Simulation summary

DFT (r2SCAN) gives HfTiIr2Si4 [Pm] a density of states N(E) averaged over approximately E_F ± 0.2 eV of 0.493 states/eV per atom.
DFT (PBE) predicts that CN3Ta2V2 [C2/m, No. 12] (same cell size and shape as Ta2Nb2CN3) has a density of states N(E) averaged over approximately E_F ± 0.2 eV of 0.502 states/eV per atom.
DFT (LDA) gives Li5ScN2Te [P4/mmm] (remark: doubtful) a density of states N(E) averaged over approximately E_F ± 0.2 eV of 0.070 states/eV per atom.
r²SCAN+rVV10 gives ReSSe [P-3m1] (on the lattice of WSSe) a density of states N(E) averaged over approximately E_F ± 0.2 eV of 0.700 states/eV per atom.